{"formula": "C₁₂H₁₂N₂Te₂", "sg": "P1̄", "xc": "HSE06+D3(BJ)", "remark": "doubtful: the cell may not be fully relaxed", "calculated VBM–CBM gap [eV]": 2.12}
{"formula": "Hf3PtS8", "sg": "P-3m1", "xc": "HSE06+D3(BJ)", "calculated VBM–CBM gap [eV]": 1.54}
{"formula": "Hg₃Se₂SnTe₂", "sg": "P4mm", "xc": "SCAN", "calculated VBM–CBM gap [eV]": 0.00}
{"formula": "Hf₃Rh₄Si₄Ti", "sg": "Cc", "xc": "DFT (r2SCAN)", "calculated VBM–CBM gap [eV]": 0.00}